DFT results

crystal	space group	system	theory	calculated energy band gap [eV]
Ba3Al2Sn2	Immm	(100) surface, 6.9 Å film	PBEsol	0.00